DFT results

When Al₂GaLi₃S₆ [Cm, #8] is calculated with HSE06, the formation energy referenced to the R3m phases of LiAlS₂ and LiGaS₂ is 0.310 meV/atom.